DFT results

Task: estimate the PBEsol on rescaled r²SCAN geometries result for He trapped at a vacancy of Ti in TiN [Fm-3m] (He next to 6 N) (remark: not checked against measurements).
Answer: ZPE-uncorrected E$_{bind}$(He_i–vacancy) with attraction taken as positive 3.94 eV and zero-point-corrected vacancy binding energy E$_{bind}$ of interstitial He (ZPE from r2SCAN, positive when binding is favorable) 3.98 eV

Q: What does PBEsol on rescaled r²SCAN geometries give for helium trapped by the ruthenium vacancy in RuAl [#221] (8 Al and 6 Ru around the helium atom) (remark: not checked against measurements)?
A: The ZPE-uncorrected E$_{bind}$(He_i–vacancy) with attraction taken as positive is 3.06 eV and the zero-point-corrected vacancy binding energy E$_{bind}$ of interstitial He (ZPE from r2SCAN, positive when binding is favorable) is 3.07 eV.

Q: What does PBEsol on rescaled r²SCAN geometries give for helium trapped by the silicon vacancy in NiSi [#62] (6 Ni and 4 Si around the helium atom) (remark: not checked against measurements)?
A: The ZPE-uncorrected E$_{bind}$(He_i–vacancy) with attraction taken as positive is 2.25 eV and the zero-point-corrected vacancy binding energy E$_{bind}$ of interstitial He (ZPE from r2SCAN, positive when binding is favorable) is 2.31 eV.

Q: What does r²SCAN+rVV10 on rescaled r²SCAN geometries give for helium trapped by the tantalum vacancy in TaN [#187] (6 N and 8 Ta around the helium atom) (remark: not checked against measurements)?
A: The ZPE-uncorrected E$_{bind}$(He_i–vacancy) with attraction taken as positive is 4.12 eV and the zero-point-corrected vacancy binding energy E$_{bind}$ of interstitial He (ZPE from r2SCAN, positive when binding is favorable) is 4.19 eV.

Task: estimate the r²SCAN+rVV10 on rescaled r²SCAN geometries result for He trapped at a vacancy in Mo [Im-3m] (He next to 14 Mo) (remark: not checked against measurements).
Answer: ZPE-uncorrected E$_{bind}$(He_i–vacancy) with attraction taken as positive 3.72 eV and zero-point-corrected vacancy binding energy E$_{bind}$ of interstitial He (ZPE from r2SCAN, positive when binding is favorable) 3.73 eV

Task: estimate the RPBE on rescaled r²SCAN geometries result for He trapped at a vacancy in Rh [Fm-3m] (He next to 12 Rh) (remark: not checked against measurements).
Answer: ZPE-uncorrected E$_{bind}$(He_i–vacancy) with attraction taken as positive 3.48 eV and zero-point-corrected vacancy binding energy E$_{bind}$ of interstitial He (ZPE from r2SCAN, positive when binding is favorable) 3.50 eV

Task: estimate the r²SCAN+rVV10 on rescaled r²SCAN geometries result for the He–vacancy complex in W [#229] (helium with 14 W in its first coordination shell) (remark: not checked against measurements).
Answer: ZPE-uncorrected E$_{bind}$(He_i–vacancy) with attraction taken as positive 4.86 eV and zero-point-corrected vacancy binding energy E$_{bind}$ of interstitial He (ZPE from r2SCAN, positive when binding is favorable) 4.86 eV